## W at the coincidence interface of Ru(0001) with Al-terminated α-Al2O3(0001), most stable solute position, Γ = 1/0.76 atoms/nm², 3:1 interface supercell, twisted by 30°, Al2O3 lattice strained -1.6% and -1.6%
r2SCAN results
remark: an idealized interface, with no sites tried inside the Al2O3
minimum W-Ru distance from the solute: 2.61 Å
volume of the Voronoi polyhedron around the W solute: 13.6 Å3